First-principles data

With DFT-HSE06, we obtain for BiMg2Ba2SbH2 (P2_1/m) (periodic 2/2 multilayer) (remark: doubtful) an electron band mass of 0.32 m0.
With DFT-r2SCAN, we obtain for Mg4S2SeTe (P-4m2) an electron band mass of 0.28 m0.